First-principles data

| Crystal | Symmetry | System | Method | Nv*K* for holes (p = 10²⁰ cm⁻³, T = 900 K) | (S²σ)_max for hole doping (CRTA, τ = 10 fs, T = 900 K) [μW/(cm K²)] | p-type PF_max (best axis, 900 K, τ = 10 fs) [μW/(cm K²)] | Thermoelectric power factor (PF) anisotropy ratio, best/worst axis, with hole doping optimised for the best axis (T = 900 K) | two-signed thermoelectric power at T = 900 K [uV/K] |
|---|---|---|---|---|---|---|---|---|
| barium digermanide | Pnma | temperature: 900, doping: 20 | r²SCAN | 0.8 | 18.6 | 41.1 | 7.1 | 135 |